Calculated properties

1. *CH2C(C)C(CH2)CH2 + *O → *CH2C(C)C(CH)CH2 + *OH on Ru(10-15): harmonic transition-state theory on rev-vdW-DF2 (remark: this method missed its lab check on barriers) log10(kf/s⁻¹) at 200 °C, per site at unit coverages -3.8, log10(kf/s⁻¹) at 300 °C, per site at unit coverages -0.9, log10(kf/s⁻¹) at 400 °C, per site at unit coverages 1.2, log10 kb (s⁻¹ per site, unit coverages) at 300 °C 0.0
2. scission of chemisorbed RuCl2(CO)2 into adsorbed RuCl(CO)2 and adsorbed Cl on CsCl-type RuSi(110) with Ru/Si termination: harmonic transition-state theory on optB88-vdW//rev-vdW-DF2 (remark: the same calculation in rev-vdW-DF2 missed its lab check on barriers; the saddle has no imaginary mode on a rigid slab) lg(k_fwd/s⁻¹) at 200 °C 5.7, lg(k_fwd/s⁻¹) at 300 °C 7.0, lg(k_fwd/s⁻¹) at 400 °C 8.0, log10 kb (s⁻¹ per site, unit coverages) at 300 °C 7.9
3. reaction HCN(a) → CN(a) + H(a) on PtSi(011), Si termination, b < a < c axis convention: harmonic transition-state theory on r2SCAN+rVV10//rev-vdW-DF2 (remark: the same calculation in rev-vdW-DF2 missed its lab check on barriers; the saddle is mainly another motion than the bond's breaking) lg(k_fwd/s⁻¹) at 200 °C 4.9, lg(k_fwd/s⁻¹) at 300 °C 6.6, lg(k_fwd/s⁻¹) at 400 °C 7.7, log10 kb (s⁻¹ per site, unit coverages) at 300 °C 0.1, log₁₀ of the surface reaction probability per collision from the gas phase at 300 °C 0.0
4. the reaction MoO2Cl2* + SiH3* → MoO2Cl* + SiH3Cl* on Mo(111): harmonic transition-state theory on RPBE//rev-vdW-DF2 (remark: only an estimate, as no saddle converged) log10(kf/s⁻¹) at 200 °C, per site at unit coverages -10.4, log10(kf/s⁻¹) at 300 °C, per site at unit coverages -6.0, log10(kf/s⁻¹) at 400 °C, per site at unit coverages -2.9, log10 kb (s⁻¹ per site, unit coverages) at 300 °C 3.3
5. loss of one H atom from adsorbed CH3CC to the surface, forming CH2CC* and H*, on Al-terminated Al3Ta(110): harmonic transition-state theory on RPBE//rev-vdW-DF2 lg(k_fwd/s⁻¹) at 200 °C -2.6, lg(k_fwd/s⁻¹) at 300 °C 0.0, lg(k_fwd/s⁻¹) at 400 °C 1.9, log10 kb (s⁻¹ per site, unit coverages) at 300 °C 5.7
6. reaction Cu(CH3)* → Cu* + CH3* on Al-terminated θ-CuAl2(001): harmonic transition-state theory on RPBE//rev-vdW-DF2 (remark: the saddle has no imaginary mode on a rigid slab) lg(k_fwd/s⁻¹) at 200 °C 6.3, lg(k_fwd/s⁻¹) at 300 °C 7.2, lg(k_fwd/s⁻¹) at 400 °C 7.8
7. dissociation of adsorbed SiCl3F into adsorbed SiCl2F and an adsorbed Cl atom on Si-terminated MnP-type RhSi(011) (axes b < a < c): harmonic transition-state theory on RPBE//rev-vdW-DF2 (remark: further bonds break past the saddle; the reactant is unbound in this method, so this means little) lg(k_fwd/s⁻¹) at 200 °C 0.7, lg(k_fwd/s⁻¹) at 300 °C 2.8, lg(k_fwd/s⁻¹) at 400 °C 4.2
8. the reaction Ir(hfac)(CO)2* → Ir(CF3C(O)CC(CF3)O)(CO)2* + H* on Ir(111), hfac: hexafluoroacetylacetonate: harmonic transition-state theory on rev-vdW-DF2 (remark: this method missed its lab check on barriers) lg(k_fwd/s⁻¹) at 200 °C 3.5, lg(k_fwd/s⁻¹) at 300 °C 5.3, lg(k_fwd/s⁻¹) at 400 °C 6.6, log10 kb (s⁻¹ per site, unit coverages) at 300 °C 3.2, log₁₀ of the surface reaction probability per collision from the gas phase at 300 °C 0.0
9. the reaction TiBr4* + AlCl2* → AlBrCl2* + TiBr3* on Al-terminated γ-TiAl(110): harmonic transition-state theory on r2SCAN+rVV10//rev-vdW-DF2 (remark: the same calculation in rev-vdW-DF2 missed its lab check on barriers; the slab's lower magnetic state isn't used) log10(kf/s⁻¹) at 200 °C, per site at unit coverages 8.4, log10(kf/s⁻¹) at 300 °C, per site at unit coverages 9.1, log10(kf/s⁻¹) at 400 °C, per site at unit coverages 9.5
10. reaction TaH2(Cp)* → TaH(Cp)* + H* on Si-terminated TaSi2(10-12): harmonic transition-state theory on r2SCAN+rVV10//rev-vdW-DF2 (remark: the same calculation in rev-vdW-DF2 missed its lab check on barriers; the surface itself rearranges) lg(k_fwd/s⁻¹) at 200 °C 11.6, lg(k_fwd/s⁻¹) at 300 °C 11.9, lg(k_fwd/s⁻¹) at 400 °C 12.1
11. reaction Ti(N(CH3)2)2(NH2)* → Ti(N(CH3)2)2* + NH2* on N/Ti-terminated TiN(100): harmonic transition-state theory on rev-vdW-DF2 (remark: this method missed its lab check on barriers) lg(k_fwd/s⁻¹) at 200 °C -2.8, lg(k_fwd/s⁻¹) at 300 °C -0.2, lg(k_fwd/s⁻¹) at 400 °C 1.6, log10 kb (s⁻¹ per site, unit coverages) at 300 °C 8.7
12. the reaction Al(N(CH3)2)Cl* → AlCl* + N(CH3)2* on Al/Co-terminated CoAl(110): harmonic transition-state theory on rev-vdW-DF2 (remark: this method missed its lab check on barriers) lg(k_fwd/s⁻¹) at 200 °C 6.7, lg(k_fwd/s⁻¹) at 300 °C 7.7, lg(k_fwd/s⁻¹) at 400 °C 8.4, log10 kb (s⁻¹ per site, unit coverages) at 300 °C 9.3
13. elementary step Al(C2H5)2Cl* + * → Al(C2H5)Cl* + C2H5* on Al-terminated RuAl(100): harmonic transition-state theory on RPBE//rev-vdW-DF2 (remark: the saddle has no imaginary mode on a rigid slab) lg(k_fwd/s⁻¹) at 200 °C 7.8, lg(k_fwd/s⁻¹) at 300 °C 8.7, lg(k_fwd/s⁻¹) at 400 °C 9.4, log10 kb (s⁻¹ per site, unit coverages) at 300 °C 8.6, log₁₀ of the surface reaction probability per collision from the gas phase at 300 °C -4.0
14. transfer of an hfac ligand from adsorbed AlH(hfac) to the Rh(111) surface to leave adsorbed AlH, hfac: hexafluoroacetylacetonate: harmonic transition-state theory on rev-vdW-DF2 (remark: this method missed its lab check on barriers; only an estimate, as no saddle converged) lg(k_fwd/s⁻¹) at 200 °C -4.2, lg(k_fwd/s⁻¹) at 300 °C -1.1, lg(k_fwd/s⁻¹) at 400 °C 1.0, log10 kb (s⁻¹ per site, unit coverages) at 300 °C 10.1
15. surface reaction SiH3N(CH3)2(ads) → N(CH3)2(ads) + SiH3(ads) on Ni/Si-terminated NiSi(111) with preadsorbed Si at a coverage of 2.6 nm⁻², 1.16 nm² of surface per periodic cell: harmonic transition-state theory on r2SCAN+rVV10//rev-vdW-DF2 (remark: the same calculation in rev-vdW-DF2 missed its lab check on clean surfaces' barriers; may be too fast, as any rise to the separated fragments isn't counted) lg(k_fwd/s⁻¹) at 200 °C 9.1, lg(k_fwd/s⁻¹) at 300 °C 9.7, lg(k_fwd/s⁻¹) at 400 °C 10.1, log₁₀ of the surface reaction probability per collision from the gas phase at 300 °C -0.3
16. elementary step *NH → *H + *N on Co(0001): harmonic transition-state theory on rev-vdW-DF2 (remark: this method missed its lab check on barriers) lg(k_fwd/s⁻¹) at 200 °C 2.1, lg(k_fwd/s⁻¹) at 300 °C 4.1, lg(k_fwd/s⁻¹) at 400 °C 5.5, log10 kb (s⁻¹ per site, unit coverages) at 300 °C 3.8
17. elementary step Ti(CH2)Cl3* + * → TiCl3* + CH2* on Al-terminated Al3Ti(110): harmonic transition-state theory on rev-vdW-DF2 (remark: this method missed its lab check on barriers) lg(k_fwd/s⁻¹) at 200 °C 6.2, lg(k_fwd/s⁻¹) at 300 °C 7.4, lg(k_fwd/s⁻¹) at 400 °C 8.3, log10 kb (s⁻¹ per site, unit coverages) at 300 °C 7.3
18. reaction Ti(Cp)* → Ti(cyclo[CCHCHCHCH])* + H* on Si-terminated TiSi(210) (axes b < c < a): harmonic transition-state theory on rev-vdW-DF2 (remark: this method missed its lab check on barriers; the barrier may be too low, as DFT didn't follow the whole path) lg(k_fwd/s⁻¹) at 200 °C 3.3, lg(k_fwd/s⁻¹) at 300 °C 4.9, lg(k_fwd/s⁻¹) at 400 °C 6.0, log10 kb (s⁻¹ per site, unit coverages) at 300 °C 6.1
19. the reaction WHBr* → WBr* + H* on W(110): harmonic transition-state theory on RPBE//rev-vdW-DF2 lg(k_fwd/s⁻¹) at 200 °C 9.6, lg(k_fwd/s⁻¹) at 300 °C 10.2, lg(k_fwd/s⁻¹) at 400 °C 10.7, log10 kb (s⁻¹ per site, unit coverages) at 300 °C 9.5
20. elementary step CH3NCH2* → CH3NCH* + H* over the silicon-terminated (021) facet of C49-phase TiSi2 (axis convention a < c < b): harmonic transition-state theory on rev-vdW-DF2 (remark: this method missed its lab check on barriers) lg(k_fwd/s⁻¹) at 200 °C 8.3, lg(k_fwd/s⁻¹) at 300 °C 9.2, lg(k_fwd/s⁻¹) at 400 °C 9.7, log10 kb (s⁻¹ per site, unit coverages) at 300 °C 6.5, log₁₀ of the surface reaction probability per collision from the gas phase at 300 °C 0.0
21. the reaction C2H4* → 2 CH2* on Mo/N-terminated β-Mo2N(001): harmonic transition-state theory on RPBE//rev-vdW-DF2 lg(k_fwd/s⁻¹) at 200 °C -1.0, lg(k_fwd/s⁻¹) at 300 °C 1.5, lg(k_fwd/s⁻¹) at 400 °C 3.3, log10 kb (s⁻¹ per site, unit coverages) at 300 °C 0.9, log₁₀ of the surface reaction probability per collision from the gas phase at 300 °C -10.6
22. *SiH4 + *Cl → *SiH3 + *HCl on Cu(111): harmonic transition-state theory on optB88-vdW//rev-vdW-DF2 (remark: the same calculation in rev-vdW-DF2 missed its lab check on barriers) log10(kf/s⁻¹) at 200 °C, per site at unit coverages 4.0, log10(kf/s⁻¹) at 300 °C, per site at unit coverages 5.6, log10(kf/s⁻¹) at 400 °C, per site at unit coverages 6.7, log10 kb (s⁻¹ per site, unit coverages) at 300 °C 8.8
23. the reaction SiBrCH3* → CH3* + SiBr* on Si-terminated tetragonal MoSi2(112): harmonic transition-state theory on r2SCAN+rVV10//rev-vdW-DF2 (remark: the same calculation in rev-vdW-DF2 missed its lab check on barriers; the surface itself rearranges) lg(k_fwd/s⁻¹) at 200 °C 0.0, lg(k_fwd/s⁻¹) at 300 °C 2.2, lg(k_fwd/s⁻¹) at 400 °C 3.8, log10 kb (s⁻¹ per site, unit coverages) at 300 °C 0.3
24. the reaction SiClOC(CH3)(CHC(CH3)(O))* → SiOC(CH3)(CHC(CH3)(O))* + Cl* on Si-terminated NiSi2(111): harmonic transition-state theory on r2SCAN+rVV10//rev-vdW-DF2 (remark: the same calculation in rev-vdW-DF2 missed its lab check on barriers) lg(k_fwd/s⁻¹) at 200 °C 3.9, lg(k_fwd/s⁻¹) at 300 °C 5.4, lg(k_fwd/s⁻¹) at 400 °C 6.5, log10 kb (s⁻¹ per site, unit coverages) at 300 °C 5.2
25. elementary step cyclo[C(CH2CH3)(SiCl2)CHCHCHCH]* → C5H4Et* + SiCl2* on δ-Ni2Si(100) (Ni termination, cell axes b < a < c): harmonic transition-state theory on RPBE//rev-vdW-DF2 lg(k_fwd/s⁻¹) at 200 °C 4.3, lg(k_fwd/s⁻¹) at 300 °C 6.1, lg(k_fwd/s⁻¹) at 400 °C 7.4, log10 kb (s⁻¹ per site, unit coverages) at 300 °C 3.3
26. OH* dissociation to H* and O* on the Si-terminated NbSi2(10-12) surface: harmonic transition-state theory on rev-vdW-DF2 (remark: this method missed its lab check on barriers) lg(k_fwd/s⁻¹) at 200 °C 5.3, lg(k_fwd/s⁻¹) at 300 °C 6.7, lg(k_fwd/s⁻¹) at 400 °C 7.6
27. *CH2CHCH2 + *O → *CH2CHCH + *OH on Ni(111): harmonic transition-state theory on r2SCAN+rVV10//rev-vdW-DF2 (remark: the same calculation in rev-vdW-DF2 missed its lab check on barriers) log10(kf/s⁻¹) at 200 °C, per site at unit coverages 2.0, log10(kf/s⁻¹) at 300 °C, per site at unit coverages 3.9, log10(kf/s⁻¹) at 400 °C, per site at unit coverages 5.3, log10 kb (s⁻¹ per site, unit coverages) at 300 °C 4.2
28. the reaction SiH2CH2CHCH2* → CH2CHCH2* + SiH2* on Si-terminated IrSi(011) (axes b < a < c): harmonic transition-state theory on RPBE//rev-vdW-DF2 lg(k_fwd/s⁻¹) at 200 °C 9.0, lg(k_fwd/s⁻¹) at 300 °C 9.9, lg(k_fwd/s⁻¹) at 400 °C 10.6, log10 kb (s⁻¹ per site, unit coverages) at 300 °C 7.5
29. loss of one H atom from adsorbed PH2 to the surface, forming PH* and H*, on Si-terminated CoSi2(111): harmonic transition-state theory on optB88-vdW//rev-vdW-DF2 (remark: the same calculation in rev-vdW-DF2 missed its lab check on barriers; the barrier may be too low, as DFT didn't follow the whole path) lg(k_fwd/s⁻¹) at 200 °C 8.5, lg(k_fwd/s⁻¹) at 300 °C 9.3, lg(k_fwd/s⁻¹) at 400 °C 9.9, log10 kb (s⁻¹ per site, unit coverages) at 300 °C 7.2
30. the reaction AlI2* → AlI* + I* on Al/Ir-terminated IrAl(110): harmonic transition-state theory on optB88-vdW//rev-vdW-DF2 (remark: the same calculation in rev-vdW-DF2 missed its lab check on barriers; DFT didn't follow the whole path) lg(k_fwd/s⁻¹) at 200 °C 10.3, lg(k_fwd/s⁻¹) at 300 °C 10.6, lg(k_fwd/s⁻¹) at 400 °C 10.9, log10 kb (s⁻¹ per site, unit coverages) at 300 °C 7.0
31. reaction Ni(CH2CHCH)(Cp)* → Ni(Cp)* + CH2CHCH* on Al/Ni-terminated NiAl(110): harmonic transition-state theory on rev-vdW-DF2 (remark: this method missed its lab check on barriers) lg(k_fwd/s⁻¹) at 200 °C 12.0, lg(k_fwd/s⁻¹) at 300 °C 12.1, lg(k_fwd/s⁻¹) at 400 °C 12.2, log10 kb (s⁻¹ per site, unit coverages) at 300 °C 9.7
32. decomposition of adsorbed AlH(CH2CHCH2) to adsorbed AlH and adsorbed CH2CHCH2 on Al/Rh-terminated RhAl(110): harmonic transition-state theory on rev-vdW-DF2 (remark: this method missed its lab check on barriers) lg(k_fwd/s⁻¹) at 200 °C 3.1, lg(k_fwd/s⁻¹) at 300 °C 4.5, lg(k_fwd/s⁻¹) at 400 °C 5.6, log10 kb (s⁻¹ per site, unit coverages) at 300 °C 4.8